First-principles data

Compound & Case & Method & Remark & Total EI cross section (10 eV) [Å²] & Total EI cross section (12 eV) [Å²] & Total EI cross section (15 eV) [Å²] & Total EI cross section (20 eV) [Å²] & Total EI cross section (30 eV) [Å²] & Total EI cross section (50 eV) [Å²] \\
\hline
gaseous PHMe & name: hydrido(methyl)phosphorus & binary-encounter-Bethe (BEB) theory on G0W0 levels//ωB97X-D3(BJ) & not checked against measurements & 0.124 & 0.603 & 1.55 & 3.39 & 5.83 & 7.44 \\
gaseous GeCl2(OH2) & name: aquadichlorogermanium & binary-encounter-Bethe (BEB) theory on G0W0 levels//ωB97X-D3(BJ) & not checked against measurements & 0.00208 & 0.512 & 2.42 & 5.52 & 9.65 & 12.7 \\
gaseous SnClBr2 & name: dibromochlorotin & binary-encounter-Bethe (BEB) theory on G0W0 levels//ωB97X-D3(BJ) & not checked against measurements & 0.0588 & 0.669 & 3.43 & 7.62 & 12.6 & 15.7 \\
gaseous Rh(OAc)2 & name: bis(acetato)rhodium & binary-encounter-Bethe (BEB) theory on G0W0 levels//ωB97X-D3(BJ) & not checked against measurements & 0.104 & 0.792 & 2.71 & 7.04 & 13.7 & 19.8 \\